rhombohedral CoNiSi$_4$ [R$\bar{3}$m, #166]; PBEsol; density of states within about 0.4 eV of the Fermi level 0.219 states/eV per atom
hexagonal Mo₃ReS₈ [P-6m2, #187], -3.6% equibiaxial strain in (0001); rev-vdW-DF2; density of states within about 0.4 eV of the Fermi level 0.213 states/eV per atom
trigonal Au$_4$Co$_5$Sn$_3$ [P3m1, #156]; PW91; density of states within about 0.4 eV of the Fermi level 1.032 states/eV per atom; spin polarisation near the Fermi level -59.84 %; largest spin moment on one atom 1.637 μB
orthorhombic TaWMo$_2$Se$_8$ [Pmm2, #25], +1.12% shear strain between [100] and [001]; LDA (remark: doubtful); density of states within about 0.4 eV of the Fermi level 0.268 states/eV per atom
trigonal Hf$_2$ZrNbS$_8$ [P$\bar{3}$m1, #164]; rev-vdW-DF2; density of states within about 0.4 eV of the Fermi level 0.221 states/eV per atom
trigonal ordered In$_{0.5}$Ga$_{1.5}$BiN$_3$ [P31m, #157]; PBEsol; density of states within about 0.4 eV of the Fermi level 0.088 states/eV per atom
trigonal ordered WVSe$_{1.5}$Te$_{2.5}$ [P3m1, #156], on the lattice of W2Mo2Se3Te5; LDA; density of states within about 0.4 eV of the Fermi level 0.440 states/eV per atom; spin polarisation near the Fermi level -17.91 %; largest spin moment on one atom 0.672 μB
orthorhombic Pb$_3$HfNb$_2$O$_9$ [Cmmm, #65], +2% biaxial strain in the (100) plane, other dimensions held; PBE; density of states within about 0.4 eV of the Fermi level 0.319 states/eV per atom
tetragonal La$_3$Ti$_2$RuO$_9$ [P4/mmm, #123], at 16 GPa; LDA; density of states within about 0.4 eV of the Fermi level 0.335 states/eV per atom
monoclinic In$_3$B$_5$As$_8$ [Pm, #6]; PBE+D3(BJ); density of states within about 0.4 eV of the Fermi level 0.255 states/eV per atom
ZnAl2P2I2 [R3m], at 4 GPa; rev-vdW-DF2; density of states within about 0.4 eV of the Fermi level 0.355 states/eV per atom
NbW4MoC6 [P-6m2], -2% biaxial strain in the (0001) plane; PBEsol; density of states within about 0.4 eV of the Fermi level 0.253 states/eV per atom; energy relative to the unstrained cell 23.36 meV/atom; mean in-plane stress, positive in tension -18.27 GPa
tetragonal Lu$_2$CoGa$_8$ [P4/mmm, #123]; PBEsol; density of states within about 0.4 eV of the Fermi level 0.355 states/eV per atom
orthorhombic ordered CdS$_{0.125}$Te$_{0.875}$ [Pmmm, #47]; optB88-vdW (remark: doubtful); density of states within about 0.4 eV of the Fermi level 0.330 states/eV per atom
cubic Fe$_3$AlH [Pm$\bar{3}$m, #221], spins ferromagnetic; SCAN; density of states within about 0.4 eV of the Fermi level 0.470 states/eV per atom; spin polarisation near the Fermi level -31.58 %; largest spin moment on one atom 2.383 μB
orthorhombic ordered W$_{0.5}$Mo$_{0.5}$S$_3$ [Cmmm, #65]; PBE; density of states within about 0.4 eV of the Fermi level 0.583 states/eV per atom
tetragonal LiMg$_6$MnO$_8$ [P4/mmm, #123]; PBE; density of states within about 0.4 eV of the Fermi level 0.037 states/eV per atom; largest spin moment on one atom 3.917 μB
hexagonal ordered Ta$_{0.5}$Nb$_{0.5}$WS$_4$ [P$\bar{6}$m2, #187]; rev-vdW-DF2; density of states within about 0.4 eV of the Fermi level 0.344 states/eV per atom
tetragonal Ru$_4$Pt$_2$NiAl$_7$ [P4mm, #99], at 8 GPa; PBEsol; density of states within about 0.4 eV of the Fermi level 0.428 states/eV per atom
Rh2Co3Cu3Al8 [Pmm2], +1.12% shear strain between [100] and [010]; PBEsol; density of states within about 0.4 eV of the Fermi level 0.351 states/eV per atom; spin polarisation near the Fermi level 3.59 %; largest spin moment on one atom 0.385 μB; energy relative to the unstrained cell 0.576 meV/atom; shear stress 1.343 GPa
TiVSi2 [Pmm2], +2.4% biaxial strain in the (010) plane; WC; density of states within about 0.4 eV of the Fermi level 0.717 states/eV per atom
Hf2Ag [Cmcm]; MS2; density of states within about 0.4 eV of the Fermi level 1.015 states/eV per atom
tetragonal TiVO$_4$ [P$\bar{4}$2$_1$m, #113], +1.5% biaxial strain in the (001) plane; PBE; density of states within about 0.4 eV of the Fermi level 0.391 states/eV per atom; spin polarisation near the Fermi level 92.73 %; largest spin moment on one atom 0.937 μB; energy relative to the unstrained cell 5.138 meV/atom; mean in-plane stress, positive in tension 5.151 GPa
tetragonal Hf$_3$NbO$_8$ [I$\bar{4}$2m, #121]; r2SCAN (remark: doubtful); density of states within about 0.4 eV of the Fermi level 0.333 states/eV per atom
WNbAlN3 [P-6]; r2SCAN+rVV10; density of states within about 0.4 eV of the Fermi level 0.244 states/eV per atom
tetragonal divanadium hydride [I4$_1$/amd, #141], -2% biaxial strain in the (001) plane; PBEsol; density of states within about 0.4 eV of the Fermi level 0.682 states/eV per atom; mean in-plane stress, positive in tension -9.291 GPa
tetragonal MgHf$_{11}$Si$_8$ [P4/m, #83]; PBE; density of states within about 0.4 eV of the Fermi level 0.583 states/eV per atom
orthorhombic TaVSe$_5$ [Cmmm, #65]; PBE; density of states within about 0.4 eV of the Fermi level 0.706 states/eV per atom
orthorhombic ordered TiGa$_{0.5}$Al$_{0.5}$ [Pmm2, #25], +3% uniaxial strain along [100]; LDA; density of states within about 0.4 eV of the Fermi level 0.791 states/eV per atom; energy relative to the unstrained cell 6.770 meV/atom; uniaxial stress, positive in tension 4.690 GPa
TaNb5N6 [R32], at 3 GPa; PBEsol; density of states within about 0.4 eV of the Fermi level 0.119 states/eV per atom
trigonal HfCrSb$_2$ [P$\bar{3}$m1, #164], +2% biaxial strain in the (0001) plane, other dimensions held; rSCAN; density of states within about 0.4 eV of the Fermi level 0.528 states/eV per atom; largest spin moment on one atom 3.353 μB
trigonal TaW$_2$MoS$_8$ [P3m1, #156]; r2SCAN+D3(BJ); density of states within about 0.4 eV of the Fermi level 0.165 states/eV per atom